Calculated properties

When the gas-phase reaction SiF3N(CH3)2 → SiF3NCH3 + CH3 is calculated with rev-vdW-DF2//PBE0-D3(BJ), the heat of reaction, ΔH, at 298 K is 363.8 kJ mol⁻¹.
We ran r2SCAN-D4//ωB97X-D3(BJ) on the gas-phase reaction HfCp2Cl2 + C6H5OH → Hf(OC6H5)Cp2Cl + HCl (second reactant: a molecular model of a phenolic hydroxyl; surface modeled: an oxidised carbon mask, or a resist) (remark: not checked against measurements) and found that its reaction enthalpy ΔH_r (298 K) is 18.3 kJ mol⁻¹.
When the gas-phase protolysis Co(tmeda)Cl2 + N2H4 → Co(NH2NH)(tmeda)Cl + HCl (tmeda: tetramethylethylenediamine) is calculated with PW6B95-D3(BJ)//ωB97X-D3(BJ) (remark: the same calculation in ωB97M-V missed its lab check on transition metals' reaction enthalpies), the reaction enthalpy ΔH_r (298 K) is 125.7 kJ mol⁻¹.
We ran CCSD(T)//ωB97X-D3(BJ) on the gas-phase reaction HCl + Si(NH2)3 → H + SiCl(NH2)3 (second reactant: a molecular model of a K centre, which is a threefold Si with an unpaired electron; surface modeled: silicon nitride) (remark: not checked against measurements) and found that its reaction enthalpy ΔH_r (298 K) is -70.7 kJ mol⁻¹.
We ran PBE0-D3(BJ)//ωB97X-D3(BJ) on the gas-phase reaction MoOF4 + Si(OCH3)(OSiH3)3 → MoO(CH3O)F3 + SiF(OSiH3)3 (second reactant: a molecular model of a methoxy group; surface modeled: silica) (remark: not checked against measurements) and found that its reaction enthalpy ΔH_r (298 K) is -43.6 kJ mol⁻¹.
We ran CCSD(T)//ωB97X-D3(BJ) on the formation of MoO(SiH3O)(SiH3)Cl2 from MoO2Cl2 and Si2H6 via gas-phase addition (remark: not checked against measurements) and found that its reaction enthalpy ΔH_r (298 K) is -49.8 kJ mol⁻¹.
We ran ωB97M(2)//PBE0-D3(BJ) on the gas-phase reaction ZnI2 + NH3 → ZnI(NH2) + HI (remark: not checked against measurements) and found that its ΔrH(298 K) is 130.6 kJ mol⁻¹.
We ran r2SCAN+rVV10//PBE0-D3(BJ) on the gas-phase reaction SiH2I2 → SiHI2 + H (remark: not checked against measurements) and found that its heat of reaction, ΔH, at 298 K is 341.7 kJ mol⁻¹.
We ran ωB97M-V//ωB97X-D3(BJ) on the formation of RuHCl(CO)4 from Ru(CO)4 and HCl by gas-phase oxidative addition (remark: this method missed its lab check on transition metals' reaction enthalpies) and found that its reaction enthalpy ΔH_r (298 K) is -149.8 kJ mol⁻¹, its reaction free energy ΔG at 100 °C and 1 bar is -94.8 kJ mol⁻¹, its reaction free energy ΔG at 200 °C and 1 bar is -79.9 kJ mol⁻¹, its reaction free energy ΔG at 300 °C and 1 bar is -65.0 kJ mol⁻¹ and its reaction free energy ΔG at 400 °C and 1 bar is -50.2 kJ mol⁻¹.
When the gas-phase reaction SiH(NMe2)3 → Si(NMe2)2 + HNMe2 is calculated with ωB97M-V//PBE0-D3(BJ) (remark: not checked against measurements), the ΔrH(298 K) is 195.1 kJ mol⁻¹, the Gibbs free energy of reaction at 298 K and 1 bar is 144 kJ mol⁻¹, the Gibbs free energy of reaction at 500 K and 1 bar is 107 kJ mol⁻¹ and the Gibbs free energy of reaction at 700 K and 1 bar is 70 kJ mol⁻¹.
When the gas-phase reaction BiH2(OtBu) → BiH + tBuOH is calculated with CCSD(T)//PBE0-D3(BJ) (remark: not checked against measurements; spin-orbit coupling is treated only roughly), the ΔrH(298 K) is -4.9 kJ mol⁻¹.
We ran PBE0-D3(BJ) on the gas-phase reaction Sb(NEtMe)3 + H2O → Sb(NEtMe)2(OH) + HNEtMe (remark: not checked against measurements) and found that its ΔrH(298 K) is -24.7 kJ mol⁻¹ and its ΔS_rxn at 298 K and 1 bar is 41 J/(mol K).
We ran PBE0-D3(BJ) on the gas-phase reaction Co(iPr-amd)2 → Co(CH3CH(CH3)NC(CH3)NCHCH3)(iPr-amd) + CH3 (iPr-amd: N,N'-diisopropylacetamidinate) (remark: not checked against measurements; a ground state's spin is unsure) and found that its heat of reaction, ΔH, at 298 K is 289.0 kJ mol⁻¹ and its ΔS_rxn (298 K, 1 bar) is 144 J/(mol K).
When the gas-phase reaction Mo(NMe2)6 → MoH(NMe2)5 + MeN=CH2 is calculated with r2SCAN-D4//PBE0-D3(BJ) (remark: not checked against measurements), the ΔrH(298 K) is 176.5 kJ mol⁻¹.
When the gas-phase reaction SeH(NHtBu) → SeH(NH2) + Me2C=CH2 is calculated with r2SCAN-D4//PBE0-D3(BJ) (remark: not checked against measurements), the ΔrH(298 K) is 75.0 kJ mol⁻¹.
When SiCl4 + H2O → SiCl3OH + HCl (gas-phase protonolysis) is calculated with PW6B95-D3(BJ)//ωB97X-D3(BJ), the reaction enthalpy ΔH_r (298 K) is -19.4 kJ mol⁻¹.
When the gas-phase reaction Ni(MeCp)2 + HF → Ni(MeCp)F + MeCpH is calculated with r2SCAN-D4//PBE0-D3(BJ) (remark: not checked against measurements), the ΔrH(298 K) is 62.1 kJ mol⁻¹.
When the gas-phase reaction CH3N(CH3)CH2CH2NCH2 → CH3N(CH2)CH3 + CH2NCH2 is calculated with ωB97M-V//PBE0-D3(BJ) (remark: not checked against measurements), the heat of reaction, ΔH, at 298 K is 280.8 kJ mol⁻¹.
We ran ωB97M-V//PBE0-D3(BJ) on the gas-phase reaction SnH3(NHtBu) → SnH3(NH2) + Me2C=CH2 (remark: not checked against measurements) and found that its ΔrH(298 K) is 62.5 kJ mol⁻¹, its Gibbs free energy of reaction at 298 K and 1 bar is 9 kJ mol⁻¹, its Gibbs free energy of reaction at 500 K and 1 bar is -28 kJ mol⁻¹ and its Gibbs free energy of reaction at 700 K and 1 bar is -64 kJ mol⁻¹.
We ran CCSD(T)//PBE0-D3(BJ) on the gas-phase reaction PF3 + H2O → PF2(OH) + HF (remark: not checked against measurements) and found that its ΔrH(298 K) is 18.0 kJ mol⁻¹.
We ran PW6B95-D3(BJ)//ωB97X-D3(BJ) on the gas-phase abstraction Ti(N(CH3)2)4 + H → Ti(CH3NCH2)(N(CH3)2)3 + H2 (remark: the same calculation in ωB97M-V missed its lab check on transition metals' reaction enthalpies) and found that its reaction enthalpy ΔH_r (298 K) is -73.9 kJ mol⁻¹.
We ran PBE0-D3(BJ) on the gas-phase reaction SiF2I2 → SiF2I + I and found that its heat of reaction, ΔH, at 298 K is 300.2 kJ mol⁻¹ and its ΔS_rxn (298 K, 1 bar) is 144 J/(mol K).
We ran r2SCAN-D4//PBE0-D3(BJ) on the gas-phase reaction MoBr3 → MoBr2 + Br (remark: not checked against measurements) and found that its heat of reaction, ΔH, at 298 K is 331.1 kJ mol⁻¹.
We ran CCSD(T)//ωB97X-D3(BJ) on the ligand redistribution BCl3(g) + SiH2I2(g) → BCl2I(g) + SiH2ClI(g) (remark: not checked against measurements) and found that its reaction enthalpy ΔH_r (298 K) is 12.1 kJ mol⁻¹.